Na<sub>Zn</sub>-Na<sub>Zn</sub> in wurtzite zinc monoxide (charge -1, spin 1/2, about Cs symmetry, nucleus: Zn with 4 O at 1.94 to 1.98 Å, 1.98 Å from the atom with the most spin, mean of 2 alike) was studied in PBEsol on HSE06 geometries (remark: another electronic state than HSE06's; the isotropic part lacks core polarization), where its isotropic hyperfine coupling constant of ⁶⁷Zn equals -12.9 MHz and its Zn-67 anisotropic HFCC A<sub>dip</sub> (A∥ = A<sub>iso</sub> + 2A_dip) equals -1.95 MHz.